Simulation summary

Within r²SCAN, a lead-on-indium substitution (Pb_{In}) in InGa4BAs6 in No. 115 (sublattice concentration 1/4) is found to have a unit-cell parameter a of 3.945 Å, a c-axis lattice parameter of 17.12 Å, an average distance from the dopant site to its 4 nearest neighbors of 2.716 Å and a lattice volume change on a per-atom basis of 0.986 %.
Within HSE, the (11-20) La2NiCuGe2 surface in No. 187 (4.2 Å thick film) is found to have a vacuum work function of 3.80 eV.
RhCu4Al5 in No. 83 was studied in PET-MAD-S 1.6 (machine-learned potential), where its min. optical phonon freq. at Γ (imag. as negative) equals 99.01 1/cm.
Within HSE, a neutral arsenic interstitial (As_{i}) in In5Al2PAs6 in No. 44 (28-site supercell, all Δμ = 0 relative to the elemental phases) (remark: doubtful: it includes the strain energy of another functional's geometry) is found to have a formation energy of 3.08 eV.
Within PBEsol+DMFT, Mo2As3 in No. 187 is found to have a largest long-lived d-shell local moment in the paramagnetic state of 0.068 μ_B, a max. instantaneous d moment of 1.757 μ_B and a mass enhancement factor of 1.101.
Within HSE, Sc3Ga5N8 in No. 119 is found to have a formation energy per atom of -0.96 eV atom⁻¹.
Within r²SCAN+rVV10, a 2D sheet of ZrS2Br2 is found to have an electron affinity of 4.55 eV.
Within HSE, Y substituting for La in LaIrAl6 in P4/mmm (1 in 4) is found to have a substitution energy of 0.55 eV.
An iron-on-indium substitution (Fe_{In}) in Pd3In in No. 221 (sublattice concentration 1/8) was studied in mBEEF (remark: doubtful: it includes the strain energy of another functional's geometry), where its substitution energy equals 1.14 eV.
Within MS-PBEl, neutral antisite indium on the iridium sublattice (In_{Ir}) in Ir2Ni4In2C in No. 123 (36-site supercell, all Δμ = 0 relative to the elemental phases) (remark: doubtful: it includes the strain energy of another functional's geometry) is found to have a formation energy of 1.41 eV.
the (100) HfNiGe2 surface in No. 129 (9.5 Å thick film) was studied in HSE, where its mean density of states in a window of roughly ±0.2 eV centred on EF equals 0.407 states/eV per atom.
A calcium-on-titanium substitution (Ca_{Ti}) in 1T-TiS2 (sublattice concentration 1/9) was studied in DFT-LDA (remark: doubtful: it includes the strain energy of another functional's geometry), where its substitution energy equals 1.73 eV.
Within SevenNet-l3i5 (machine-learned potential), Hf3ZrC4 in No. 123 is found to have a formation energy per atom of -0.97 eV atom⁻¹.
Within HISS, the (001) ScSe2 surface in No. 12 (10.4 Å thick film) is found to have an IP of 6.09 eV.
Within optB86b-vdW, the (0001) surface of TiMo4 in R-3m (13.6 Å film) is found to have a mean density of states in a window of roughly ±0.2 eV centred on EF of 0.691 states/eV per atom.
Within HSE, BaMg2P2O8 in No. 147 is found to have a unit-cell parameter a of 5.337 Å, a c-axis lattice parameter of 8.103 Å, a density ρ of 3.123 g cm⁻³, a mean nearest-neighbor separation of 1.681 Å and a shortest interatomic distance of 1.508 Å.
Within r²SCAN+rVV10, neutral copper in an interstitial position (Cu_{i}) in K3InCl6 in No. 148 (30-atom host supercell) is found to have a net spin magnetization integrated over the cell of 1 μ_B and a largest atomic spin magnetic moment of 0.293 μ_B.
NaAuPbSe2 in No. 13 was studied in r²SCAN, where its effective mass of electrons equals 0.32 m0.
Within GGA-PBEsol, Fe5AgPt3Ni in No. 25 is found to have a density ρ of 13.07 g cm⁻³, a mean nearest-neighbor separation of 2.549 Å, a unit-cell parameter a of 2.663 Å, a b-axis length of 3.712 Å, a c-axis lattice parameter of 13.25 Å and an average distance between Pt and its 12 nearest neighbours of 2.645 Å.
A neutral iron vacancy (V_{Fe}) (next to 8 Co) in Fe3Co4 in No. 166 (28-atom host supercell) was studied in HSE, where its mean density of states in a window of roughly ±0.4 eV centred on EF equals 0.279 states/eV per atom, its spin polarization around the Fermi energy equals -33.12 %, its net spin magnetization integrated over the cell equals 62.08 μ_B and its largest atomic spin magnetic moment equals 3.197 μ_B.
A 2D sheet of MnS5F in No. 1 (2 layers thick) was studied in rVV10 (remark: doubtful), where its vacuum work function equals 5.60 eV.
A germanium-on-tungsten substitution (Ge_{W}) in 2H-WSe2 (sublattice concentration 1/18) was studied in DSH, where its net spin magnetization integrated over the cell equals 2 μ_B and its largest atomic spin magnetic moment equals 0.218 μ_B.
Nb substituting for Hf in Mg2HfIn in P4/mmm (1 in 8) was studied in HSE, where its substitution energy equals 0.48 eV.
A 2D sheet of HfSeTe in No. 8 (2 layers thick) was studied in vdW-DF-cx, where its mean density of states in a window of roughly ±0.2 eV centred on EF equals 0.143 states/eV per atom.
Within GGA-PBEsol, the (010) Cd2HgS3 surface in No. 36 (7.2 Å thick film) is found to have an IP of 5.80 eV.
the (11-20) Ru2PtAg surface in No. 160 (8.1 Å thick film) was studied in GGA-PBEsol, where its surface energy per unit area equals 2.44 J/m2.
Within GGA-PBEsol, HgZn4Se3STe in No. 6 is found to have a mixing enthalpy with respect to R3m HgZn4Se4Te and R3m HgZn4S4Te of 5.877 meV per atom.
A neutral cadmium vacancy (V_{Cd}) (site 1 of 4) in Cd2ZnSSe2 in No. 6 (48-atom host supercell) was studied in optB88-vdW (remark: doubtful), where its net spin magnetization integrated over the cell equals 0.482 μ_B and its largest atomic spin magnetic moment equals 0.054 μ_B.
Ba2DySbS6 in No. 225 was studied in r²SCAN+SOC, where its mean density of states in a window of roughly ±0.4 eV centred on EF equals 0.361 states/eV per atom, its largest atomic spin magnetic moment equals 4.694 μ_B and its magnitude of the largest atomic orbital magnetic moment equals 1.040 μ_B.
Within r²SCAN, the (100) CrRu2 surface in No. 62 (7.7 Å thick film) is found to have a mean nearest-neighbor separation of 2.441 Å, a film thickness measured between the outermost atomic centers of 6.994 Å and a shortest interatomic distance of 2.343 Å.
A neutral In vacancy in ScZr2InN in P4/mmm (30-atom cell, from the pure elements) was studied in MACE-MPA-0 (machine-learned potential), where its formation energy equals 3.32 eV.
Within r²SCAN+D3(BJ), the (11-20) surface of CsRbAuCl in R3m (7.2 Å film) is found to have an IP of 4.64 eV.